Simulation summary

Formula, Symmetry, Theory, net spin moment [μB per atom]
cubic scandium iridium oxide (Sc₆Ir₂O), Fm-3m, DFT-r2SCAN, 0.0